DFT results

* Ta3TiV4Si4 (I4mm): r2SCAN D(E) averaged from about 0.4 eV below to about 0.4 eV above EF 0.486 states/eV per atom
* Ag5Zn2Ga4 (P-1), V_Ag⁰ defect (site 3 of 3), 33-site supercell, all Δμ = 0 relative to the elemental phases: HSE06 (remark: doubtful: it includes the strain energy of another functional's geometry) energy of formation 0.54 eV
* In2Ga2P3As (P3m1), (11-20) face, 4.0 Å thin film: r2SCAN calculated minimum direct energy gap 2.255 eV
* Bi4Ge3O12 (bismuth germanate) (I-43d), Ag_Ge defect, 1 out of 6: r2SCAN+D3(BJ)-ATM ΔE_sub 7.89 eV
* Sr6Cd4GeP7 (Cm), far configuration: r2SCAN (remark: doubtful: the reference from which the result counts may be unsound) pair interaction energy (negative = attractive) 0.568 eV
* Ti2Ta2N3 (Fmmm): PBEsol D(E) averaged from about 0.4 eV below to about 0.4 eV above EF 0.456 states/eV per atom
* Cs6K4CuAgSb4 (P2/m): MS0 (remark: doubtful: it includes the strain energy of another functional's geometry) mixing enthalpy with respect to R-3m Cs3K2AgSb2 and R-3m Cs3K2CuSb2 0.783 meV per atom
* Ga8Se3S5 (P3m1), neutral Se-on-S antisite (site 3 of 5), 48-atom cell, from the pure elements: r2SCAN-L (remark: doubtful: it includes the strain energy of another functional's geometry) energy of formation 0.23 eV
* Co2HfSi2 (I4/mmm), Cu_Si defect, 1 out of 10: r2SCAN+rVV10 ΔE_sub 2.23 eV
* MgGa2SnN4 (I-42m), Bi substituting for Sn, 1 in 4: PBEsol (remark: doubtful) ΔE_sub 2.63 eV
* Mg6AgAl (I4/mmm), (100) face, 11.2 Å thin film: HSEsol D(E) averaged from about 0.2 eV below to about 0.2 eV above EF 0.359 states/eV per atom
* Sc2S3 (P-3m1), sheet, 1 layer: LDA ionization energy 7.13 eV
* BaCaAsP (P3m1): PBEsol isotropic shear modulus μ (Hill approximation) 25.80 GPa, Young's modulus E in the Hill approximation 65.06 GPa, mixing enthalpy with respect to P-6m2 BaCaAs2 and P-6m2 BaCaP2 8.088 meV per atom, isotropic Poisson ratio (VRH) 0.261, isotropic aggregate VP 4.446 km/s, vt (polycrystal) 2.529 km/s
* AgNCO (P2_1/m), Sn_N defect, 1 out of 8: r2SCANh calculated energy gap between occupied and unoccupied states 1.239 eV, total magnetization of the cell 1 Bohr magnetons, highest spin magnetic moment among all atomic sites 0.106 Bohr magnetons
* HfRh2Al5 (I4/mmm), (100) surface, 8.1 Å film: optPBE-vdW (remark: doubtful: it includes the strain energy of another functional's geometry) surface energy 1.85 J/m²
* IrInO4 (P21/c), neutral In-on-Ir antisite, 24-atom cell, from the pure elements: HSE06 (remark: doubtful: it includes the strain energy of another functional's geometry) energy of formation 0.08 eV
* IrRhNi2 (I-4m2), (100) surface, 3.6 Å film: r2SCAN D(E) averaged from about 0.2 eV below to about 0.2 eV above EF 1.851 states/eV per atom
* VCuGa2 (P4/mmm), neutral vanadium-on-Cu antisite defect, 32-site supercell, all Δμ = 0 relative to the elemental phases: r2SCAN+SOC energy of formation 0.40 eV
* HCoOCl (P6_3mc): r2SCAN cell length a 3.360 Å, c 10.26 Å
* Cr3Co, (001) film, about 8 Å thick ({110} on the underlying cubic axes): r2SCAN (remark: doubtful) electron work function 4.80 eV
* HgMg2SeSTe (Cm): HSE06 directional harmonic mean hole mass ⟨1/mh*⟩⁻¹ 0.269 mₑ, mixing enthalpy with respect to P3m1 HgMg2Se2Te and P3m1 HgMg2S2Te -1.505 meV per atom
* stannite copper zinc germanium selenide (I-42m), Ir_Ge defect, 1 out of 4: BLYP (remark: doubtful: it includes the strain energy of another functional's geometry) ΔE_sub 1.67 eV
* Co3NiO8 (R-3m): r2SCAN+rVV10 cell length a 5.558 Å, c 13.03 Å, mass density 5.197 g/cm^3, ⟨dNN⟩ 1.851 Å, average interlayer spacing 4.342 Å
* Mg2Ge (P4/nmm), Cd substituting for Mg (12-fold site), 1 in 16: SOGGA11 ΔE_sub 0.52 eV
* HfGaAl (P4/nmm), Si substituting for Ga, 1 in 8: PBEsol D(E) averaged from about 0.4 eV below to about 0.4 eV above EF 0.399 states/eV per atom
* ordered Sn0.25Ge0.75 (C2), (100) face, H-passivated thin film, t = 4.2 Å: BEEF-vdW ionization energy 5.17 eV
* 2H-ScCuO2 (P63/mmc), Ir substituting for Sc, 1 in 8: vdW-DF-cx ΔE_sub 8.27 eV
* Fe2Pd6Au (Fmmm): r2SCAN D(E) averaged from about 0.4 eV below to about 0.4 eV above EF 0.639 states/eV per atom, spin polarization P close to the Fermi level -52.94 %, highest spin magnetic moment among all atomic sites 3.482 Bohr magnetons
* LaTiGe (P4/nmm), (100) face, 4.1 Å thin film: PBEsol+DMFT highest long-lived on-site d-electron moment in the paramagnetic (PM) phase 0.717 Bohr magnetons, largest instantaneous d-electron local moment 1.763 Bohr magnetons, m*/m_band 1.504
* rhombohedral LaNiO3, Cr_Ni defect, 1 out of 8: HSE06 total magnetization of the cell 10 Bohr magnetons, highest spin magnetic moment among all atomic sites 2.097 Bohr magnetons
* NiTeS2 (R-3m), (11-20) face, 3.4 Å thin film: HSE06 D(E) averaged from about 0.2 eV below to about 0.2 eV above EF 0.522 states/eV per atom
* NaTaOCl4 (C2/m), two-dimensional (2D) nanosheet, 1L: r2SCAN+D3(BJ) E_vac − E_CBM 4.93 eV